DFT results

[RPBE ΔSCF on r2SCAN+rVV10 geometries] Ir(111) with one fcc-bound O atom per four top-layer Ir atoms (2×2 periodicity), Ir atom (bonded to 9 C) of intact adsorbed (1,5-cyclooctadiene)(ethylcyclopentadienyl)iridium, surface concentration Γ = 0.98 nm⁻² (remark: its lab check passed, but had no case like this; less sure for a transition metal in a compound): Ir 4f7/2 core-level binding energy relative to EF (calibrated against one experimental peak) = 61.60 eV, ΔBE(Ir 4f7/2) vs. the substrate peak = 0.79 eV